Compound	Symmetry	Case	Method	Remark	Result
LiMnPO4	I-4	(100) surface, 9.7 Å film	PBEsol	-	surface energy 0.62 J/m^2
ordered Mg0.5Zn0.5Se	No. 186	(10-10)-oriented surface, film 3.6 angstroms in thickness	LDA	-	electron affinity 3.91 eV
BiSb3Se3Te3	P1	neutral Sb-on-Te antisite (next to 3 Sb), 30-atom cell	r2SCAN	-	computed ε(lowest unoccupied) − ε(highest occupied) 0.000 eV
Ge2S5Sc2	No. 164	-	LAK	doubtful: it includes the strain energy of another functional's geometry	formation energy -1.19 eV atom⁻¹
K2NbO6Ta	No. 123	neutral vacancy on the potassium sublattice (V_K), 40-atom supercell, referenced to the pure elements	r2SCAN	doubtful: the cell isn't fully relaxed	E_f 4.90 eV
hafnium(IV) silicate	No. 31	(100)-oriented surface, film 7.5 angstroms in thickness	revPBE	-	electron affinity 2.40 eV
KMnS2	No. 15	(001)-oriented surface, film 4.9 angstroms in thickness	PBE	-	electron affinity 4.26 eV
ordered Sc0.5Al0.5N	No. 123	-	SCAN	-	computed VBM–CBM gap 1.10 eV